Calculated properties

When the gas-phase dissociative electron attachment e⁻ + TeH(NHtBu) → TeH⁻ + NHtBu is calculated with B2GP-PLYP-D3(BJ)//ωB97X-D3(BJ) (remark: not checked against measurements), the reaction threshold energy from thermochemistry at 0 K is 0.01 eV.
When dissociative ionization of gas-phase WF5(NiPr2) by electron impact to give WF4(NiPr2)⁺ + F + 2e⁻ is calculated with ωB97M-V//ωB97X-D3(BJ) (remark: not checked against measurements), the reaction threshold energy from thermochemistry at 0 K is 11.75 eV.
We ran r2SCAN-D4//ωB97X-D3(BJ) on the gas-phase ion-pair formation e⁻ + WCl5(NEt2) → WCl4(NEt2)⁺ + Cl⁻ + e⁻ (remark: not checked against measurements) and found that its reaction threshold energy from thermochemistry at 0 K is 6.25 eV.
We ran CCSD(T)//ωB97X-D3(BJ) on the gas-phase dissociative electron attachment e⁻ + TeMe(NiPr2) → TeMe + NiPr2⁻ (remark: not checked against measurements) and found that its reaction threshold energy from thermochemistry at 0 K is 0.90 eV.